First-principles data

Crystal & Space group & System & Theory & Surface formation energy [J m-2] \\
\hline
NaInSe$_2$ & R-3m & (11-20) facet, t$_{film}$ = 4.0 Å & MACE-MPA-0 (machine-learned potential) & 0.20 \\